Simulation summary

HSE06 predicts that Ag2 Ga2 S3 Te1 (space group C2) has a theoretical E_gap of 1.9 eV.

r²SCAN gives BaBi6O4(AsO4)4 (space group P-1) a principal EFG component Vzz at the Ba site of 8.14 ×10²¹ V/m², a Ba-site field-gradient asymmetry parameter of 0.64, a Ba quadrupolar coupling magnitude of 46.5 MHz and a highest ν_NQR(Ba) of 24.7 MHz.